Calculated properties

compound & symmetry & case & functional & result \\
\hline
ScCo$_{3}$B$_{2}$ & P6/mmm, hexagonal & +3% uniaxial strain along [11-20] & HSE06 & average DOS within approximately ±0.2 eV of the Fermi level 0.220 states/eV per atom; E$_{strain}$ 8.932 meV per atom; uniaxial stress (+ tensile, − compressive) 9.944 GPa \\
TaMoNb$_{4}$W$_{6}$ & I4/mmm, tetragonal & - & SG4 & average DOS within approximately ±0.4 eV of the Fermi level 0.580 states/eV per atom; G$_{H}$ 104.4 GPa; E$_{Hill}$ 276.5 GPa; ΔH$_{mix}$ relative to TaNb$_{2}$W$_{3}$ (P4/mmm) and MoNb$_{2}$W$_{3}$ (P4/mmm) -0.659 meV per atom; polycrystalline Poisson's ratio ν (Hill average) 0.324; polycrystalline longitudinal elastic wave velocity v$_{l}$ 5.204 km/s \\